{"formula": "pristine RuAl(110)", "case": "C atom (in C4H9S; bonded to 3 H and C) of reacted BuSH (split into C4H9S (on Ru) and H (on Ru)), coverage 1.00 per nm²", "xc": "PBEsol ΔSCF on r2SCAN+rVV10 geometries", "remark": "not checked against measurements; other products may be lower", "core-level C 1s binding-energy shift (relative to C bonded to 3 H and C in gaseous BuSH, after adding the adsorbate-free surface's work function) [eV]": -1.29}
{"formula": "bare Ru(0001)", "case": "C atom (bonded to 3 H and Si; one of 2 alike) of intact adsorbed SiMe2(NMe2)2, coverage 0.99 per nm²", "xc": "PBEsol ΔSCF on r2SCAN+rVV10 geometries", "remark": "not checked against measurements; the hole is probably overscreened in this small cell", "work-function-corrected C 1s BE shift (adsorbate-free surface Φ added) relative to C bonded to 3 H and Si in gas-phase Me2Si(NMe2)2 [eV]": -0.04}
{"formula": "bare NiAl(110)", "case": "C atom (bonded to 2 H and O, and to Ni of the surface) of intact adsorbed HCHO, coverage 1.08 per nm²", "xc": "PBEsol ΔSCF on r2SCAN+rVV10 geometries", "remark": "not checked against measurements", "C 1s binding energy shift relative to C bonded to 2 H and O in gas-phase HCHO, with the work function of the adsorbate-free surface added [eV]": -5.25}
{"formula": "bare, unpassivated amorphous InGaZnO4", "case": "C atom (bonded to O and Co; C-O 1.14 Å, C-Co 1.76 Å; one of 5 alike) of intact adsorbed dicobalt hexacarbonyl tert-butylacetylene, coverage 0.86 per nm²", "xc": "HSE06 ΔSCF on r2SCAN+rVV10 geometries", "remark": "not checked against measurements; one small patch, and a learned potential made the glass; less sure, as electrons probably drifted into a level that the hole pulls down", "core-level C 1s binding-energy shift (relative to C bonded to O and Co in gaseous CCTBA) [eV]": -0.02}